Calculated properties

HSE06 run on OsGe in #198 (remark: without LO-TO splitting) finished: highest phonon wavenumber at q = 0 (without LO–TO splitting) = 318 cm-1
PBEsol run on Rb2PdS2 in #71 (remark: without LO-TO splitting) finished: highest phonon wavenumber at q = 0 (without LO–TO splitting) = 319 cm-1
HSE06 run on Zn2SiO4-III in #62 (remark: without LO-TO splitting) finished: highest phonon wavenumber at q = 0 (without LO–TO splitting) = 1036 cm-1
SevenNet-l3i5 (machine-learned potential) run on BaPd2Si in #166 (remark: without LO-TO splitting) finished: highest phonon wavenumber at q = 0 (without LO–TO splitting) = 286 cm-1